Computed values

Within the study of a defect in HSE06 (in r2SCAN's lattice), Fe on Sr's site in Sr7W4O19 [C2/m] is found to have an EC − ED (HSE06) of 2.00 eV, a defect acceptor charge transition level (CTL) relative to EV from the HSE06 hybrid functional of 4.01 eV and a HSE06 depth of the defect's deepest level from the nearer band edge of 2.00 eV.
Within the study of a defect in HSE06 (with r2SCAN+rVV10's lattice and size correction), In on Sr's site in SrBi2O4 [C2/m] is found to have an EC − ED (HSE06) of 0.33 eV, a defect acceptor charge transition level (CTL) relative to EV from the HSE06 hybrid functional of 3.45 eV and a HSE06 depth of the defect's deepest level from the nearer band edge of 0.33 eV.
Within the study of a defect in HSE06 (with r2SCAN's lattice and size correction), the point defect In_{Sr} in Sr₅W₃O₁₄ [Aea2, No. 41] is found to have an EC − ED (HSE06) of 0.68 eV and a HSE06 depth of the defect's deepest level from the nearer band edge of 0.68 eV.
Within the study of a defect in HSE06 (with r2SCAN+rVV10's lattice and size correction), interstitial N in Tl2HfO3 [P21/m] is found to have an EC − ED (HSE06) of 0.64 eV, a defect acceptor charge transition level (CTL) relative to EV from the HSE06 hybrid functional of 1.60 eV and a HSE06 depth of the defect's deepest level from the nearer band edge of 0.98 eV.
Within the study of a defect in HSE06 (with r2SCAN's lattice and size correction), the point defect Ni_{Zn} in ZnMoO₄ [P-1, No. 2] is found to have an EC − ED (HSE06) of 4.50 eV, a defect acceptor charge transition level (CTL) relative to EV from the HSE06 hybrid functional of 5.02 eV and a HSE06 depth of the defect's deepest level from the nearer band edge of 0.80 eV.
The point defect Te_{Sn} in Ti₃Sn₂O₁₀ [Cmm2, No. 35] was studied in the study of a defect in HSE06 (with r2SCAN's lattice and size correction), where its EC − ED (HSE06) equals 0.93 eV and its HSE06 depth of the defect's deepest level from the nearer band edge equals 0.93 eV.
Within a hydrogen-like model (on r2SCAN+rVV10's band mass), S on As's site in Al4SbAs3 [P-43m] (remark: a hydrogen-like estimate) is found to have an EC − ED (HSE06) of 0.03 eV and a HSE06 depth of the defect's deepest level from the nearer band edge of 0.03 eV.
Within the study of a defect in HSE06 (with r2SCAN+rVV10's lattice and size correction), the point defect Asᵢ in MgCdZn₂Se₄ [I-42m, No. 121] is found to have an EC − ED (HSE06) of 1.17 eV, a defect acceptor charge transition level (CTL) relative to EV from the HSE06 hybrid functional of 1.73 eV and a HSE06 depth of the defect's deepest level from the nearer band edge of 1.17 eV.
Within the study of a defect in HSE06 (with r2SCAN's lattice and size correction), the point defect Feᵢ in MgB₇ [Imma, No. 74] is found to have an EC − ED (HSE06) of 0.68 eV and a HSE06 depth of the defect's deepest level from the nearer band edge of 0.76 eV.
Within the study of a defect in HSE06 (with r2SCAN's lattice and size correction), the point defect Ta_{Ti} in BaTi₆O₁₃ [P-1, No. 2] is found to have an EC − ED (HSE06) of 0.59 eV and a HSE06 depth of the defect's deepest level from the nearer band edge of 0.59 eV.
Within the study of a defect in HSE06 (with r2SCAN+rVV10's lattice and size correction), a vanadium dopant on a Cd site in Cd₃Zn₂TeSe₄ [Imm2, No. 44] is found to have an EC − ED (HSE06) of 0.87 eV and a HSE06 depth of the defect's deepest level from the nearer band edge of 0.43 eV.
Within the study of a defect in HSE06 (with r2SCAN's lattice and size correction), Mn on In's site in InAl2N3 [Cmc21] is found to have an EC − ED (HSE06) of 2.70 eV, a defect acceptor charge transition level (CTL) relative to EV from the HSE06 hybrid functional of 1.71 eV and a HSE06 depth of the defect's deepest level from the nearer band edge of 1.71 eV.
Within the study of a defect in HSE06 (with r2SCAN's lattice and size correction), the point defect Mgᵢ in TmCuW₂O₈ [P2/c, No. 13] (remark: 4f levels left out) is found to have an EC − ED (HSE06) of 0.78 eV and a HSE06 depth of the defect's deepest level from the nearer band edge of 0.78 eV.
Within the study of a defect in HSE06 (with r2SCAN's lattice and size correction), Bi on V's site in Ba2V2O7 [P-1] is found to have an EC − ED (HSE06) of 3.03 eV, a defect acceptor charge transition level (CTL) relative to EV from the HSE06 hybrid functional of 3.20 eV and a HSE06 depth of the defect's deepest level from the nearer band edge of 2.24 eV.
Within the study of a defect in HSE06 (on r2SCAN's structures), the point defect Mo_{Hf} in HfZr₃O₈ [P1, No. 1] is found to have an EC − ED (HSE06) of 3.01 eV, a defect acceptor charge transition level (CTL) relative to EV from the HSE06 hybrid functional of 3.83 eV and a HSE06 depth of the defect's deepest level from the nearer band edge of 2.53 eV.
Within the study of a defect in HSE06 (with r2SCAN+rVV10's lattice and size correction), the point defect Ti_{Sn} in SrSn₂O₃ [Pcca, No. 54] is found to have an EC − ED (HSE06) of 0.54 eV and a HSE06 depth of the defect's deepest level from the nearer band edge of 0.54 eV.
Within the study of a defect in HSE06 (with r2SCAN+rVV10's lattice and size correction), the point defect As_{Mg} in Mg₄Se₃S [R3m, No. 160] is found to have an EC − ED (HSE06) of 1.46 eV, a defect acceptor charge transition level (CTL) relative to EV from the HSE06 hybrid functional of 2.74 eV and a HSE06 depth of the defect's deepest level from the nearer band edge of 1.46 eV.
The point defect Pᵢ in Tm₂TiO₅ [Pnma, No. 62] was studied in the study of a defect in HSE06 (with r2SCAN's lattice and size correction) (remark: 4f levels left out), where its EC − ED (HSE06) equals 1.71 eV, its defect acceptor charge transition level (CTL) relative to EV from the HSE06 hybrid functional equals 3.55 eV and its HSE06 depth of the defect's deepest level from the nearer band edge equals 2.54 eV.
Within the study of a defect in HSE06 (with r2SCAN's lattice and size correction), Ta on Hf's site in Hf3ZrO8 [P-1] is found to have an EC − ED (HSE06) of 1.06 eV, a defect acceptor charge transition level (CTL) relative to EV from the HSE06 hybrid functional of 5.06 eV and a HSE06 depth of the defect's deepest level from the nearer band edge of 1.06 eV.
The point defect Ta_{Ti} in Ti₉SnO₂₀ [C2/m, No. 12] was studied in the study of a defect in HSE06 (with r2SCAN's lattice and size correction), where its EC − ED (HSE06) equals 0.37 eV and its HSE06 depth of the defect's deepest level from the nearer band edge equals 0.37 eV.
The point defect Srᵢ in Ca₂WO₅ [P2₁/c, No. 14] was studied in the study of a defect in HSE06 (with r2SCAN's lattice and size correction), where its EC − ED (HSE06) equals 0.42 eV, its defect acceptor charge transition level (CTL) relative to EV from the HSE06 hybrid functional equals 3.89 eV and its HSE06 depth of the defect's deepest level from the nearer band edge equals 0.75 eV.
Within a hydrogen-like model (on r2SCAN+rVV10's band mass), the point defect Alᵢ in In₂Te₅(I) (remark: a hydrogen-like estimate) is found to have an EC − ED (HSE06) of 0.01 eV.
Within the study of a defect in HSE06 (with r2SCAN+rVV10's lattice and size correction), the point defect Al_{Ge} in Ge₈Se₇S [P-1, No. 2] is found to have an EC − ED (HSE06) of 0.69 eV, a defect acceptor charge transition level (CTL) relative to EV from the HSE06 hybrid functional of 0.74 eV and a HSE06 depth of the defect's deepest level from the nearer band edge of 0.69 eV.
The point defect Sn_{Bi} in Bi₂MoO₆ [Aea2, No. 41] was studied in the study of a defect in HSE06 (with r2SCAN's lattice and size correction), where its EC − ED (HSE06) equals 1.04 eV, its defect acceptor charge transition level (CTL) relative to EV from the HSE06 hybrid functional equals 2.36 eV and its HSE06 depth of the defect's deepest level from the nearer band edge equals 1.04 eV.
Within the study of a defect in HSE06 (with r2SCAN's lattice and size correction), the point defect Mn_{Ga} in monoclinic Ga₂O₃ is found to have an EC − ED (HSE06) of 2.14 eV, a defect acceptor charge transition level (CTL) relative to EV from the HSE06 hybrid functional of 3.32 eV and a HSE06 depth of the defect's deepest level from the nearer band edge of 2.07 eV.
Within the study of a defect in HSE06 (with r2SCAN+rVV10's lattice and size correction), the point defect Os_{Bi} in tetradymite (Bi₁₄Te₁₃S₈) is found to have an EC − ED (HSE06) of 0.50 eV, a defect acceptor charge transition level (CTL) relative to EV from the HSE06 hybrid functional of 0.78 eV and a HSE06 depth of the defect's deepest level from the nearer band edge of 0.33 eV.
Cr on Sn's site in ZrSnO3 [R-3] was studied in the study of a defect in HSE06 (with r2SCAN+rVV10's lattice and size correction), where its EC − ED (HSE06) equals 1.52 eV, its defect acceptor charge transition level (CTL) relative to EV from the HSE06 hybrid functional equals 2.21 eV and its HSE06 depth of the defect's deepest level from the nearer band edge equals 1.46 eV.
Within a hydrogen-like model (on r2SCAN's band mass), the point defect P_{Ga} in GaN (remark: a hydrogen-like estimate) is found to have an EC − ED (HSE06) of 0.03 eV and a HSE06 depth of the defect's deepest level from the nearer band edge of 0.11 eV.